Computed values

At the B2GP-PLYP-D3(BJ)//ωB97X-D3(BJ) level, the gas-phase dissociative ionization e⁻ + PH2(SiMe3) → PH2 + SiMe3⁺ + 2 e⁻ (remark: not checked against measurements) shows a thermochemical threshold Eth(0 K) of 9.33 eV.
According to r2SCAN+rVV10, the etch step HBr(g) → Br (on 2 Ru) + H (on 2 Ru) (HBr breaking its H-Br bond) on bare (110) facet of RuAl (1.00 nm² cell) (remark: not checked against measurements; no saddle was found; r2SCAN+rVV10's magnetism here may be an artefact) has a reaction barrier with respect to the path's starting point of 0.00 eV.
At the PBE0-D3(BJ)//ωB97X-D3(BJ) level, the dissociative attachment process e + SnH₃ → H⁻ + SnH₂ in the gas phase (remark: not checked against measurements) shows a thermochemical threshold Eth(0 K) of 1.45 eV.
At the ωB97M-V//ωB97X-D3(BJ) level, the gas-phase dissociative ionization e⁻ + SnCl(OH)2 → Sn(OH)2⁺ + Cl + 2 e⁻ (remark: not checked against measurements) shows a thermochemical threshold Eth(0 K) of 11.29 eV.
At the rev-vdW-DF2 level, the band of the rock of CH3 bonded to C (mixed with the skeletal bend at N bonded to two C and Hf; skeletal bend at Hf bonded to Ge and three N; the 4th highest in wavenumber of 4 such; 2 modes per cell) at the reacting site after the step Ge-H* + Hf(NEtMe)4 → Ge-Hf(NEtMe)3* + HNEtMe on Ge(100)-(2×1):H with one H bonded to each Ge of every dimer (1.3 nm² cell) (remark: the product may have lower forms) shows an ω_harm (intensity-weighted mean) of 432 1/cm.
At the LAK on r2SCAN geometries level, a Zn atom (bonded to 5 O; 3.13 Å from the defect) at interstitial H (charge -1; as a hydroxyl; nearest metals Ga at 2.3 Å, In at 2.7 Å, In at 2.7 Å, Zn at 3.1 Å and In at 3.2 Å) in amorphous In-Ga-Zn oxide (In:Ga:Zn = 3:1:2) (remark: such values missed their lab check; a learned potential made the glass; metals trap two of the electrons, and in HSE06 such forms are almost never as stable as charge +1; includes a lasting rearrangement of the glass) shows a ⁶⁷Zn quadrupolar coupling constant C_Q of 13.6 MHz.
According to PBEsol, polar orthorhombic (Pca21) HfO₂ with Al on 3.12% of the cation sites and F on 1.56% of the anion sites (stress-free, one quasi-random Hf31AlO63F cell) (remark: not checked against measurements) has a lattice parameter a of 5.232 Å, a b of 5.007 Å and a c-axis lattice constant of 5.039 Å.
According to HSE06, interstitial F next to interstitial H in bixbyite In2O3 (space group Ia-3) (charge +1, spin 1/2, about C1 symmetry, nucleus: H with 1 O at 0.98 Å, part of the defect, 7.44 Å from the atom with the most spin) (remark: the defect's images may have set the spin's place) has a ¹H isotropic hyperfine coupling constant of -0.04 MHz, a ¹H dipolar hyperfine coupling T (A∥ = a_iso + 2T) of 0.39 MHz and a net spin within the atom's Voronoi cell of 0.000 electrons.
At the LDA level, a (110) superlattice of rock-salt SrO and BaO (2 and 1 cation planes in turn, stress-free, space group Immm, pseudocubic axes a ≤ b, single domain at 0 K and fixed strain) (remark: not checked against measurements) shows an isotropic average of the static dielectric tensor of 36.3, an out-of-plane εs of 27.9, a static κ along the a axis of 37.7, a static εr along b of 37.7 and a c-axis static dielectric constant of 33.6.
According to scalar-relativistic r2SCAN, an isolated neutral As–Nb atom pair (lowest electronic state found, spin-unrestricted) has a Nα − Nβ at R = 1.3 Å of 4, a Nα − Nβ at R = 1.4 Å of 4, a Nα − Nβ at R = 1.5 Å of 4, a Nα − Nβ at R = 1.6 Å of 2, a Nα − Nβ at R = 1.8 Å of 2 and a Nα − Nβ at R = 2 Å of 2.
At the ωB97M-V//ωB97X-D3(BJ) level, the gas-phase dissociative electron attachment e⁻ + MoCp2(OH)2 → MoCp2(OH)⁻ + OH (remark: not checked against measurements) shows a thermochemical threshold Eth(0 K) of 2.20 eV.
According to HSE06 on r2SCAN geometries, a Ga atom (neighbours O at 1.85, 1.88, 1.89, 1.92 and 2.22 Å; nearest metal Ga at 2.80 Å; 4.99 Å from the defect) at an O vacancy (charge +1; the missing O was bonded to 3 Ga; nearest metals Ga at 1.6 Å, Ga at 2.8 Å, Ga at 2.9 Å, Ga at 3.2 Å and Ga at 3.3 Å) in amorphous Ga2O3 (remark: a learned potential made the glass; this form is never the stable one in HSE06) has a l = 0 component of the spin population in the atom's PAW augmentation sphere of 0.004 electrons, a np↑ − np↓ within the atomic PAW sphere of 0.003 electrons and a d-projected spin population within the atomic PAW sphere of 0.001 electrons.
At the binary-encounter-Bethe (BEB) theory on Hartree-Fock orbitals with an ωB97M-V threshold level, gaseous Si(OMe)3 (name: trimethoxosilicon) (remark: not checked against measurements) shows a total electron ionization cross section at 8 eV of 0.0612 Å², a total electron ionization cross section at 10 eV of 0.327 Å², a total electron ionization cross section at 12 eV of 0.561 Å², a total electron ionization cross section at 15 eV of 1.57 Å², a total electron ionization cross section at 20 eV of 4.26 Å² and a total electron ionization cross section at 30 eV of 9.16 Å².
According to LAK on r2SCAN geometries, an O atom (neighbours In at 2.05 Å (which has 5 O), In at 2.09 Å (5 O), In at 2.18 Å (6 O); 2.54 Å from the defect) at an O vacancy (charge 0; the missing O was bonded to 4 In; nearest metals In at 1.9 Å, In at 2.1 Å, In at 2.2 Å, In at 2.4 Å and Zn at 3.5 Å) in amorphous indium zinc oxide with an atomic In:Zn ratio of 1:1 (remark: such values missed their lab check; a learned potential made the glass; it may ionize in a larger cell) has a ¹⁷O QCC (C_Q) of -3.28 MHz and an EFG asymmetry parameter η of 0.37.
According to DD-PBE0, a substitutional H on an O site in amorphous indium gallium oxide (In/Ga = 1/5) (mean over sites) (remark: a learned potential made the glass; not checked against measurements) has a lowest Em for one H jump from metal to metal, charge +1 of 1.50 eV and a minimum barrier for a single hop converting M–H to hydroxyl, q = +1 of 1.42 eV.
According to r2SCAN+rVV10, the etch step (*Ge)2(*SiF)GeF + F2(g) → (*Ge)2GeF2 + *SiF2 (F2 breaking the Ge-Si dimer bond) on F-terminated Si₀.₅Ge₀.₅(100)-(2×1) surface with one F per dimer atom (1.22 nm² cell) (remark: not checked against measurements; one random arrangement of the alloy) has a reaction energy from the separated reactants to the product of -7.78 eV.